w-AlN, As(i), direction-averaged, defect charge -1, carrier-phonon scattering not included by PBEsol (partly with r2SCAN force constants) + T-matrix and Boltzmann transport (remark: the same calculation in r2SCAN missed its lab check on dopants that give free carriers; the defect's scattering is probably a little low; rough, as an atom is too loosely held to be harmonic) => threshold defect concentration (lowering the lattice thermal conductivity at 300 K by 10%) 1e+18 cm⁻³, threshold defect concentration (lowering the lattice thermal conductivity at 300 K by 50%) 1.7e+19 cm⁻³
MgO (No. 225), Ga(Mg), q = +1, without phonon-carrier scattering by HSE06 (partly with r2SCAN force constants) + T-matrix and Boltzmann transport (remark: the same calculation in r2SCAN missed its lab check on dopants that give free carriers; the defect's scattering is probably a little low) => threshold defect concentration (lowering the lattice thermal conductivity at 300 K by 10%) 4.5e+19 cm⁻³, threshold defect concentration (lowering the lattice thermal conductivity at 300 K by 50%) 7.9e+20 cm⁻³
4H-SiC, Gd(Si), polytype 4H, cubic (k) Si site, charge state -1, direction-averaged, carrier scattering of phonons omitted by PBEsol (partly with r2SCAN force constants) + T-matrix and Boltzmann transport (remark: the same calculation in r2SCAN missed its lab check on dopants that give free carriers; the defect's scattering is probably a little low; from a small supercell, whose images affect the defect strongly) => threshold defect concentration (lowering the lattice thermal conductivity at 300 K by 10%) 1.5e+18 cm⁻³, threshold defect concentration (lowering the lattice thermal conductivity at 300 K by 50%) 2.9e+19 cm⁻³
β-Ga2O3 (No. 12), H(O), O site with CN = 3 (two neighbors are tetrahedral Ga), charge state +1, carrier scattering omitted, direction-averaged by HSE06 (partly with r2SCAN force constants) + T-matrix and Boltzmann transport (remark: the same calculation in r2SCAN missed its lab check on dopants that give free carriers; the defect's scattering is probably a little low) => threshold defect concentration (lowering the lattice thermal conductivity at 300 K by 10%) 1.3e+20 cm⁻³
c-Si, Be(Si), q = -2, without phonon-carrier scattering by PBEsol (partly with r2SCAN force constants) + T-matrix and Boltzmann transport (remark: the same calculation in r2SCAN missed its lab check on dopants that give free carriers) => threshold defect concentration (lowering the lattice thermal conductivity at 300 K by 10%) 4.9e+19 cm⁻³, threshold defect concentration (lowering the lattice thermal conductivity at 300 K by 50%) 7.2e+20 cm⁻³
α-Al2O3 (R-3c), Au on Al's site, charge +2, no free-carrier scattering, averaged over directions by r2SCAN + T-matrix and Boltzmann transport (remark: this method missed its lab check on dopants that give free carriers; the defect's scattering is probably a little low; may not be converged in the phonon mesh) => threshold defect concentration (lowering the lattice thermal conductivity at 300 K by 10%) 1.3e+19 cm⁻³, threshold defect concentration (lowering the lattice thermal conductivity at 300 K by 50%) 2.1e+20 cm⁻³
β-Si3N4, Ti(Si), neutral defect, directionally averaged by PBEsol (partly with r2SCAN force constants) + T-matrix and Boltzmann transport (remark: the same calculation in r2SCAN missed its lab check; this method makes the pure crystal's conductivity far too high; a defect's relative effect may be much too large) => threshold defect concentration (lowering the lattice thermal conductivity at 300 K by 10%) 8.5e+18 cm⁻³, threshold defect concentration (lowering the lattice thermal conductivity at 300 K by 50%) 1.3e+20 cm⁻³
zinc-blende AlP (No. 216), Cu(i), q = +1, without phonon-carrier scattering by r2SCAN + T-matrix and Boltzmann transport (remark: this method missed its lab check on dopants that give free carriers; the defect's scattering is probably a little low) => threshold defect concentration (lowering the lattice thermal conductivity at 300 K by 10%) 3.3e+18 cm⁻³, threshold defect concentration (lowering the lattice thermal conductivity at 300 K by 50%) 7.6e+19 cm⁻³